Task: estimate the r²SCAN result for Ti$_4$Ta$_3$CrN$_6$ in C2/m.
Answer: formation energy -1.38 eV/atom

Q: What does HSE06+D3(BJ) give for an ultrathin sheet of HfZrS$_2$Te$_2$ in Cm (2L)?
A: The ionization potential (IP) is 5.26 eV.

Q: What does optB88-vdW give for a (110)-oriented surface of SrMg$_2$Y in P4/mmm (11.1 Å slab) (remark: doubtful: it includes the strain energy of another functional's geometry)?
A: The E$_{surf}$ is 0.85 J m⁻².

Q: What does r²SCAN give for a thin film exposing the (110) face of PdNi$_4$ (thickness ≈ 9 Å, indexed as {100} in the underlying cubic cell)?
A: The magnetic moment is 0.67 μB/atom.

Task: estimate the MACE-MPA-0 (machine-learned potential) result for ZrV$_2$Mn in Immm.
Answer: bulk modulus K 147 GPa

Q: What does PBEsol give for a thin film exposing the (110) face of CaY$_2$Ru (about 10 Å thick, orientation given in the ordered crystal's axes, with magnesium in place of the outermost calcium)?
A: The D(E) averaged from about 0.2 eV below to about 0.2 eV above E$_F$ is 0.899 states/eV per atom.

Task: estimate the r2SCAN+D3(BJ)+SOC result for neutral Cu in an interstitial position (Cu$_{\mathrm{i}}$) in ScBi$_3$Sb$_2$Te$_9$ in P3m1 (45-atom host supercell, chemical potentials taken from the elemental phases) (remark: doubtful: it includes the strain energy of another functional's geometry).
Answer: energy of formation 0.27 eV

Q: What does HSEsol give for InAlGa₃BP₆ in #8 (remark: doubtful: it includes the strain energy of another functional's geometry)?
A: The mixing enthalpy with respect to Cm InGa$_4$BP$_6$ and Cm InAl$_4$BP$_6$ is -0.422 meV atom⁻¹.

Task: estimate the HSE06 result for a (11-20)-oriented surface of Ga$_2$Al$_2$BAs$_5$ in R3m (3.9 Å slab).
Answer: calculated VBM–CBM gap 2.27 eV

Q: What does LAK give for a neutral sulfur-on-tellurium antisite (site 2 of 2) in monoclinic Pb₄SSeTe₂ in P2/m (32-atom supercell, elemental reference states) (remark: doubtful: the cells may differ in a second way, such as a distortion that only some of them made, so their differences needn't come from the stated change)?
A: The energy of formation is -0.54 eV.

Q: What does r2SCAN+SOC give for BaPt$_2$Cu$_2$Au in Cccm?
A: The average volume per atom is 18.9 Å³/atom.

Q: What does PBEsol give for a neutral O vacancy (4-fold site) in LiO2 in P21/c (24-atom cell) (remark: doubtful)?
A: The total magnetic moment per cell is 1.997 μ_B.

Task: estimate the r²SCAN result for a neutral native Na interstitial (Naᵢ) in elpasolite Cs₂NaSbCl₆ (supercell of 30 atoms).
Answer: total magnetic moment per cell 1 μ_B and maximum local spin moment 0.370 μ_B

Task: estimate the r2SCAN+rVV10 result for SnPtS$_4$ in C2/m.
Answer: optical absorption threshold at 10 per micron 1.885 eV, reflectance at 589 nm 38.54 %, refractive index at 589 nm 4.020, extinction coefficient k at 589 nm 0.982, refractive index at 193 nm 2.266 and extinction coefficient k at 193 nm 1.645

Task: estimate the PBEsol+SOC result for Nb substituting for Ti in TiCo2Al2 in I4/mmm (1 in 5) (remark: doubtful: the average over energy may be far from the value at the Fermi level itself, and can even change the other way).
Answer: D(E) averaged from about 0.4 eV below to about 0.4 eV above E$_F$ 0.923 states/eV per atom

Task: estimate the GW (G0W0@r2SCAN) result for Be substituting for Fe in LiLa2FeO6 in R-3 (1 in 4) (remark: not the ground state).
Answer: calculated widest gap in the density of states around E$_F$ 1.661 eV and calculated HOMO-LUMO gap 1.661 eV

Task: estimate the r2SCAN-L result for Sc$_9$SbGe$_6$ in P-31m (distant dopant pair).
Answer: D(E) averaged from about 0.4 eV below to about 0.4 eV above E$_F$ 0.651 states/eV per atom

Task: estimate the r²SCAN result for neutral In on the Sc site (InSc) in ScCo$_2$In in P4/mmm (32-atom host supercell, chemical potentials taken from the elemental phases).
Answer: energy of formation 1.27 eV

Q: What does PBEsol give for Au at the Pt position (AuPt) in MnPt$_2$Ag in P2/m (1/16 substitution)?
A: The ΔE$_{sub}$ is 0.31 eV.

Q: What does PBEsol give for Pb$_3$Sn$_3$SeTe$_5$ in P2/m?
A: The lowest optical phonon frequency at Γ (imaginary shown as negative) is -43.09 1/cm.

Q: What does r2SCAN+D3(BJ) give for an ultrathin sheet of Mo$_2$S$_2$SeTe in Cm (2L)?
A: The cleavage energy is 0.45 J m⁻².

Q: What does r²SCAN give for a (010)-oriented surface of PbCd$_3$S$_4$ in Cm (4.2 Å slab) (remark: doubtful: this method may have relaxed the cell to another structure than the given one)?
A: The ionization potential (IP) is 5.83 eV.

Task: estimate the HSE06 result for a (100)-oriented surface of CoTi$_2$S$_4$ in C2/m (5.5 Å slab) (remark: doubtful: it includes the strain energy of another functional's geometry).
Answer: E$_{surf}$ 2.23 J m⁻²

Task: estimate the SCAN+rVV10 result for Pb at the Sn position (PbSn) in Sc$_6$AlSn in P4/mmm (1/4 substitution).
Answer: D(E) averaged from about 0.4 eV below to about 0.4 eV above E$_F$ 1.425 states/eV per atom

Q: What does HSE06 give for AuCu$_2$GaS$_4$ in I-42m?
A: The D(E) averaged from about 0.4 eV below to about 0.4 eV above E$_F$ is 0.475 states/eV per atom.

Q: What does r²SCAN give for a (100)-oriented surface of Y$_3$CBi in P4/mbm (10.3 Å slab)?
A: The work function φ is 2.85 eV.

Task: estimate the PET-OMat-S (machine-learned potential) result for SrMgAu$_2$Ga$_2$ in P-3m1.
Answer: C44 21.84 GPa, ν$_H$ 0.300, isotropic aggregate V$_P$ 3.342 km/s, transverse sound velocity v$_t$ of the polycrystalline aggregate 1.786 km/s and Debye temperature from elastic constants 212.3 K

Task: estimate the r2SCAN-L result for Ge at the C position (GeC) in Nb$_2$AuC in P6$_3$/mmc (1/8 substitution).
Answer: D(E) averaged from about 0.4 eV below to about 0.4 eV above E$_F$ 0.622 states/eV per atom

Task: estimate the LDA result for a (110)-oriented surface of Sc$_5$SiS$_4$ in I4/m (11.6 Å slab) (remark: doubtful: it includes the strain energy of another functional's geometry).
Answer: E$_{surf}$ 1.13 J m⁻²

Task: estimate the r²SCAN result for Fe$_4$Pd$_3$Pt$_2$ in Imm2.
Answer: formation energy -0.18 eV/atom

Task: estimate the optB86b-vdW result for Sr substituting for Yb in YbOs2 in P63/mmc (1 in 12) (remark: doubtful: it includes the strain energy of another functional's geometry).
Answer: ΔE$_{sub}$ 1.48 eV

Q: What does LDA give for neutral As on the In site (AsIn) (site 1 of 3) in In$_5$As$_3$Sb$_2$ in C2/m (30-atom host supercell, chemical potentials taken from the elemental phases) (remark: doubtful: it includes the strain energy of another functional's geometry)?
A: The energy of formation is 0.41 eV.